{"formula": "zinc indium sulfide", "case": "sheet", "xc": "r2SCAN", "remark": "without LO-TO splitting", "highest-frequency Γ mode without LO–TO splitting [cm^-1]": 378}
{"formula": "antiperovskite tetrairon nitride", "xc": "PBEsol", "mass per unit volume [g cm⁻³]": 7.537, "lab value": "density = 7.21 g/cm³ (roaldite, γ')"}
{"formula": "ZnSnO₂", "sg": "P4mm", "xc": "LDA", "electron effective mass m* [mₑ]": 0.47}
{"formula": "Al₂NP", "sg": "P3̄m1", "xc": "LDA", "DOS within ~0.2 eV of EF [states/eV per atom]": 0.289, "average vF [10⁵ m/s]": 10.13}
{"formula": "InAlO₃", "sg": "R3m", "xc": "LDA", "electron effective mass m* [mₑ]": 0.25}
{"formula": "TiMo", "sg": "Cmmm", "case": "(001) in-plane biaxial strain of +1%, no out-of-plane cell relaxation", "xc": "EAM (force field)", "remark": "doubtful: it relaxed to a cell whose proportions differ from the given one's by over 8%", "strain energy Es [meV/atom]": 4.078, "average of the two in-plane principal stresses (tension taken as positive) [GPa]": 3.867}
{"formula": "NaLi7O4", "sg": "P-43m", "xc": "PBE", "lattice parameter a [Å]": 4.782, "mass per unit volume [g cm⁻³]": 2.058, "average distance from each atom to its closest neighbor [Å]": 2.039}
{"formula": "Y₂GeSiO₇", "sg": "Cm", "xc": "SevenNet-l3i5 (machine-learned potential)", "remark": "without LO-TO splitting", "highest-frequency Γ mode without LO–TO splitting [cm^-1]": 981}